GaAl3P2Sb2 (space group #38), -3% uniaxial deformation along [001] by r²SCAN+D3(BJ) → mean electron mass 0.21 m_e
ZnAg (space group #227) by hybrid DFT (HSE06) → calculated band gap 0.00 eV; vs expt.: ZnAg (phase not stated): band gap = 0 eV (metallic, no gap)